dual cation-doped m-ZrO₂ (P21/c) with Ga on 6.25% and Sc on 6.25% of cation sites and charge-compensating vacancies on 3.12% of O sites, unstressed, disorder represented by a single Zr₂₈Ga₂Sc₂O₆₂ quasirandom cell by r2SCAN -> average clamped static dielectric constant 20.0, minimum principal value of the static relative permittivity tensor at fixed strain 17.3, intermediate principal static κ at fixed strain 20.8, largest principal low-frequency dielectric constant, clamped (fixed strain) 22.0
tetragonal polymorph of ZrO₂ (P42/nmc) with 12.5% of its cation sites taken by Y and 12.5% by Ta, unstressed, disorder represented by a single Zr₂₄Y₄Ta₄O₆₄ quasirandom cell by PBEsol (remark: the same calculation in r2SCAN+rVV10 missed its lab check) -> average clamped static dielectric constant 37.8, minimum principal value of the static relative permittivity tensor at fixed strain 25.5, intermediate principal static κ at fixed strain 43.4, largest principal low-frequency dielectric constant, clamped (fixed strain) 44.4
Ba-doped tetragonal (P42/nmc) ZrO₂ with Ba on 6.25% of cation sites and compensating vacancies on 3.12% of O sites, epitaxial constraint: polar phase (111), biaxial strain +2%, orientation of lowest energy for this phase, 1 SQS, Zr₃₀Ba₂O₆₂ by r2SCAN+rVV10 (remark: this method missed its lab check; the tetragonal cell is distorted, and is tetragonal only on average) -> average clamped static dielectric constant 51.1, static relative permittivity perpendicular to the film plane, strain held fixed, 4-fold axis inclined about 55° to the normal 28.9, minimum principal value of the static relative permittivity tensor at fixed strain 25.2, intermediate principal static κ at fixed strain 35.9, largest principal low-frequency dielectric constant, clamped (fixed strain) 92.2
superlattice of alternating (001) layers of perovskite SrTiO₃ and LaAlO₃, 1 and 1 cation planes in turn, stress-free, space group P4bm, pseudocubic axes a ≤ b, single domain at 0 K and fixed strain by LDA (remark: the same calculation in r2SCAN+rVV10 missed its lab check; omits the quantum motion that keeps real SrTiO3 non-polar) -> average total (electronic + ionic) dielectric constant 49.3, out-of-plane static relative permittivity 26.0, static εr (E ∥ a) 61.0, static κ along the b axis 61.0, static dielectric constant along c 26.0
tetragonal (P42/nmc) ZrO₂ co-doped with La on 6.25% and Ge on 3.12% of the cation sites, with compensating vacancies on 1.56% of the O sites, unstressed, disorder represented by a single Zr₂₉La₂GeO₆₃ quasirandom cell by r2SCAN (remark: the same calculation in r2SCAN+rVV10 missed its lab check; the tetragonal cell is distorted, and is tetragonal only on average) -> average clamped static dielectric constant 38.8, minimum principal value of the static relative permittivity tensor at fixed strain 22.9, intermediate principal static κ at fixed strain 42.7, largest principal low-frequency dielectric constant, clamped (fixed strain) 50.7
monoclinic P21/c Hf₀.₅Zr₀.₅O₂ with 6.25% cation-site Al doping and 1.56% of O sites vacant for charge compensation, epitaxial constraint: polar phase (111), biaxial strain +3%, orientation of lowest energy for this phase, 1 SQS, Hf₁₅Zr₁₅Al₂O₆₃ by r2SCAN+rVV10 (remark: not checked against measurements) -> average clamped static dielectric constant 21.5, static permittivity normal to the film at fixed strain, with its long axis at about 55° to the film's normal, its twofold axis at about 55° to the film's normal and the normal within its obtuse angle 18.8, orientationally averaged ε∞ 4.73, minimum principal value of the static relative permittivity tensor at fixed strain 16.9, intermediate principal static κ at fixed strain 20.1, largest principal low-frequency dielectric constant, clamped (fixed strain) 27.4
tetragonal ZrO₂ in P42/nmc with Y at 6.25% of the cation sites, compensating O vacancies at 1.56% and non-compensating O vacancies at 1.56% of the O sites, unstressed, disorder represented by a single Zr₃₀Y₂O₆₂ quasirandom cell by HSE06 (remark: the same calculation in r2SCAN+rVV10 missed its lab check) -> average clamped static dielectric constant 40.7, minimum principal value of the static relative permittivity tensor at fixed strain 21.8, intermediate principal static κ at fixed strain 48.2, largest principal low-frequency dielectric constant, clamped (fixed strain) 52.1
anatase TiO2 with 4 Sc for Ti and 4 Sb for Ti in 8 formula units, lowest arrangement found, stress-free, space group I-4m2, the ideal anatase cell's axes a ≤ b, single domain at 0 K and fixed strain by LDA (remark: the same calculation in r2SCAN+rVV10 missed its lab check) -> average total (electronic + ionic) dielectric constant 9.94, static εr (E ∥ a) 10.7, static κ along the b axis 10.7, static dielectric constant along c 8.51